First-principles data

According to r2SCAN meta-GGA, TiB2 in P6/mmm (AlB2 prototype, [2-1-10] tensile loading, all other stresses zero) (remark: past the first instability in r2SCAN) has a deformation energy ΔE at 20% strain in tension of 468.7 meV per atom, a deformation energy ΔE at 22.5% strain in tension of 562.1 meV per atom, a deformation energy ΔE at 25% strain in tension of 657.0 meV per atom, a deformation energy ΔE at 27.5% strain in tension of 752.2 meV per atom, a deformation energy ΔE at 30% strain in tension of 846.3 meV per atom and a deformation energy ΔE at 32.5% strain in tension of 938.4 meV per atom.